{"compound": "MnMoZr", "space_group": "Cmcm", "system": "(110) surface plane", "method": "r2SCAN", "work function [eV]": 3.7}